{"formula": "Si2H6 adsorbed on Ru(0001) precovered with 2.5 acac per nm²", "case": "1.59 nm² cell, acac: acetylacetonate", "xc": "rev-vdW-DF2", "remark": "an adsorbate has partly split; an adsorbed state may be short-lived; it may split as it lands", "shortest bond from adsorbate Si to surface Ru [Å]": 2.33, "shortest bond from adsorbate H to surface Ru [Å]": 1.68, "longest Si-H bond length within the adsorbate [Å]": 1.84, "Si-Si bond length within the adsorbate [Å]": 2.78}